rev-vdW-DF2//r2SCAN+rVV10 gives SiMe3(NMe2) adsorbed on bare Si(111), with adatoms and rest atoms (2×2) (coverage 0.65 per nm², intact) (remark: the same calculation in r2SCAN+rVV10 missed its lab check) an adsorption energy, negative when adsorption is favourable of -1.39 eV.
rev-vdW-DF2//r2SCAN+rVV10 gives EtOH adsorbed on bare amorphous Al2O3 (coverage 0.90 per nm², intact) (remark: not checked against measurements; one small patch, and a learned potential made the glass; at best metastable, as a reacted form is lower in r2SCAN+rVV10) an adsorption energy, negative when adsorption is favourable of -1.43 eV.
r2SCAN+rVV10 gives HBr/β-Si3N4(0001) with 6.0 nm⁻² Si–H and 6.0 nm⁻² NH (coverage 0.67 per nm², intact) (remark: not checked against measurements; at best metastable, as a reacted form is lower in r2SCAN+rVV10) an adsorption energy, negative when adsorption is favourable of -0.35 eV.
r2SCAN+rVV10//rev-vdW-DF2 gives atomic F adsorbed on Si-terminated TaSi2(10-12) precovered with 19.6 F per nm² (1.53 nm² cell) (remark: the same calculation in rev-vdW-DF2 missed its lab check on clean surfaces; the surface itself rearranges; the layer rearranges into a lower form than its reference; the layer has a lower arrangement that the search missed; may include a further rebuilding of the surface) a surface binding energy of the adsorbate, E_b (negative if bound) of -5.20 eV and a coverage-induced change in adsorption energy from the clean surface (positive if weaker) of -0.27 eV.
rev-vdW-DF2//r2SCAN+rVV10 gives pyridine adsorbed on bare NiO(100) (coverage 0.73 per nm², intact) (remark: not checked against measurements; no Hubbard U) an adsorption energy, negative when adsorption is favourable of -1.21 eV.
rev-vdW-DF2 gives adsorbed NH3 on Mo(321) with preadsorbed Br at 7.2 atoms/nm² (1.11 nm² cell) (remark: this method missed its lab check on clean surfaces) a surface binding energy of the adsorbate, E_b (negative if bound) of -1.07 eV and a coverage-induced change in adsorption energy from the clean surface (positive if weaker) of 0.12 eV.
HSE06-D3//r2SCAN+rVV10 gives GeH4 on fluorinated rutile TiO2(110) (5.2 terminal F and 5.2 bridging F per nm²) (coverage 0.87 per nm², intact) (remark: not checked against measurements; depends on the slab's thickness; the surface is metastable, as it has a lower form; at best metastable, as a reacted form is lower in r2SCAN+rVV10) an adsorption energy, negative when adsorption is favourable of -0.27 eV.
RPBE//rev-vdW-DF2 gives Al(CH3CH(CH2)CH3)3 adsorbed on Al/Ni-terminated NiAl(110) precovered with 6.1 Cl per nm² (1.64 nm² cell) (remark: the same calculation in rev-vdW-DF2 missed its lab check on clean surfaces; the layer rearranges into a higher form than its reference, and a lower one may exist; an adsorbed state may be short-lived; it may split as it lands; the search may have missed a lower arrangement of the layer) a surface binding energy of the adsorbate, E_b (negative if bound) of 1.08 eV.
RPBE//rev-vdW-DF2 predicts that HCOOH adsorbed on Ru(10-15) precovered with 2.4 Me-amd per nm² (1.69 nm² cell, Me-amd: N,N'-dimethylacetamidinate) (remark: the same calculation in rev-vdW-DF2 missed its lab check on clean surfaces) has a surface binding energy of the adsorbate, E_b (negative if bound) of 0.13 eV.
ωB97M-V//r2SCAN+rVV10 predicts that AlEt3 adsorbed on hydroxylated monoclinic HfO2(001), with 7.6 bridging OH per nm² (coverage 0.95 per nm², intact) (remark: not checked against measurements; counts from the monomer, though the vapour can be largely dimers) has an adsorption energy, negative when adsorption is favourable of -2.02 eV.
optB88-vdW//rev-vdW-DF2 predicts that CH3OH adsorbed on Ir(211) precovered with 1.6 hfac per nm² (1.82 nm² cell, hfac: hexafluoroacetylacetonate) (remark: the same calculation in rev-vdW-DF2 missed its lab check on clean surfaces) has a surface binding energy of the adsorbate, E_b (negative if bound) of -1.54 eV.
optB88-vdW//rev-vdW-DF2 gives SiH2I2 adsorbed on the W-precovered (18.5 nm⁻²), Si-terminated (112) surface of tetragonal WSi2 (1.24 nm² cell) (remark: the same calculation in rev-vdW-DF2 missed its lab check on clean surfaces; an adsorbed state may be short-lived; it may split as it lands; the layer is metastable) a surface binding energy of the adsorbate, E_b (negative if bound) of -2.15 eV.